{"formula": "cubic boron nitride (BN)", "sg": "F-43m", "case": "substitutional C impurity at the B site adjacent to a B vacancy defect, charge -2, Cs symmetry, atom: the defect's C, with 4 N as neighbours", "xc": "RPBE at r²SCAN's lattice", "single-atom (Einstein) wavenumber (stiffest axis, with all other atoms held) [cm-1]": 1031}
{"formula": "the aqueous oxidation of the Si-Si bond of SiH2(SiH3)-SiH3 (a cluster model of silicon) by H2O2", "case": "no further explicit waters, etchant at 1 mol/L, one-step oxidation", "xc": "DLPNO-CCSD(T)/CBS//B3LYP-D4 plus ωB97M-V/SMD solvation", "remark": "this method missed its lab check; the change with temperature is unreliable; another saddle is lower in this method", "log10 of the Eyring rate per bond in s⁻¹ (80 °C, 1 mol/L of etchant)": -13.1}
{"formula": "fluorinated m-HfO2(001) with 7.6 bridging F/nm²", "case": "O atom (bonded to H and C; donating an H bond to O) of intact adsorbed HCOOH, surface coverage 0.95 nm⁻²", "xc": "PBEsol ΔSCF on r²SCAN+rVV10 geometries", "remark": "not checked against measurements; one of several forms of this termination; the surface is metastable, as it has a lower form", "core-level O 1s binding-energy shift (relative to O bonded to H and C in gaseous HCOOH) [eV]": -1.48}
{"formula": "reaction cyclo[CCHCHCHCH]* → CHCHCHCHC* on Al/Cu-terminated η2-CuAl(001) (axes b < c < a)", "xc": "harmonic transition-state theory on rev-vdW-DF2", "remark": "this method missed its lab check on barriers", "log10 of the forward rate constant in s⁻¹ (200 °C)": -12.4, "log10 of the forward rate constant in s⁻¹ (300 °C)": -8.0, "log10 of the forward rate constant in s⁻¹ (400 °C)": -5.0, "log10 of the backward rate constant in s⁻¹ (300 °C)": 0.7}
{"formula": "MoO2Cl2* → MoOCl2* + O* on Mo(110) precovered with 3.6 C2H5/nm²", "case": "slab cell with a surface area of 1.12 nm²", "xc": "harmonic transition-state theory on rev-vdW-DF2", "remark": "this method missed its lab check on clean surfaces' barriers; the layer rearranges into a higher form than its reference, and a lower one may exist; it may split as it lands; may be too fast, as any rise to the separated fragments isn't counted", "log10 of the forward rate constant in s⁻¹ (200 °C)": 11.6, "log10 of the forward rate constant in s⁻¹ (300 °C)": 11.7, "log10 of the forward rate constant in s⁻¹ (400 °C)": 11.9}
{"formula": "α-aluminium oxide", "sg": "R-3c", "case": "substitutional Rh impurity at the Al site, charge -2, spin 1, about C3 symmetry, nucleus: Al with 6 O at 1.78 to 2.00 Å, 3.59 Å from the atom with the most spin, mean of 3 alike", "xc": "HSE06 hybrid DFT", "remark": "the isotropic part lacks core polarization", "principal ²⁷Al hyperfine value (smallest in size) [MHz]": 0.66, "principal ²⁷Al hyperfine value (middle in size) [MHz]": 1.15, "principal ²⁷Al hyperfine value (largest in size) [MHz]": 2.12}
{"formula": "BeTe", "sg": "F-43m", "case": "in tension along [100], other stresses relaxed", "xc": "r2SCAN meta-GGA", "remark": "past the first instability in r2SCAN", "shortest Be-Te distance (among the unstrained crystal's neighbours, at the highest stress) [Å]": 2.85, "longest Be-Te distance (among the unstrained crystal's neighbours, at the highest stress) [Å]": 2.85}
{"formula": "interstitial Cl near the interface of amorphous HfO2 on amorphous InGaZn4O7", "case": "3.2 Å into the amorphous InGaZn4O7 from interface 2, bonded to 3 Hf + 1 In + 1 Zn at charge +3, bonded to 2 Zn at charge -1", "xc": "TASK", "remark": "one site in one model; one charge is only metastable; the glass itself may hold the carrier; includes a wider rearrangement of the stack; involves a charge at which the stack's own anions bond to each other; not converged with the cell's size; its depth differs with its charge; the same calculation in HSE06 missed its lab check", "transition level above valence band of amorphous InGaZn4O7 (+3/+2) [eV]": -0.64, "transition level above valence band of amorphous InGaZn4O7 (+2/+1) [eV]": -0.33}
{"formula": "amorphous InGaZnO_x (In/Ga/Zn molar ratio 1/1/4)", "case": "O atom (bonded to 2 In and 2 Zn; 2.93 Å from the defect) at interstitial H (charge +1; as a hydroxyl; nearest metals Zn at 2.4 Å, In at 2.5 Å, Zn at 2.5 Å, In at 2.6 Å and Zn at 2.7 Å)", "xc": "r2SCAN meta-GGA", "remark": "such values missed their lab check; a learned potential made the glass; includes a lasting rearrangement of the glass", "quadrupole coupling C_Q of ¹⁷O [MHz]": -2.82, "field-gradient asymmetry η": 0.84}
{"formula": "alpha-quartz SiO2", "sg": "P3221", "case": "vacancy of O next to interstitial H, net spin 1 μB at charge 0 and 0 μB at charge -1, in a metastable form at charge 0", "xc": "HISS", "remark": "one charge is never the lowest (negative U)", "mass-weighted displacement ΔQ between the charge states (0/-1) [amu^½ Å]": 8.79, "largest displacement of an atom between the charge states (0/-1) [Å]": 1.48}
{"formula": "PCl2⁻ + NiPr2 channel of dissociative attachment to PCl2(NiPr2) in the gas phase", "xc": "r²SCAN-D4//ωB97X-D3(BJ)", "remark": "not checked against measurements", "thermochemical threshold energy at 0 K [eV]": 1.34}
{"formula": "MgZnO2 (Pmc21) with Sn on 12.5% of the Mg sites (2.6×10²¹ cm⁻³)", "case": "ordered alloy, periodic array of neutral dopants, at the undoped r2SCAN lattice, no spin-orbit coupling", "xc": "HSE06 on r²SCAN geometries", "remark": "not checked against measurements; the host is distorted throughout the cell", "calculated gap between the doped cell's filled and empty bands (at the sampled k-points) [eV]": 2.883}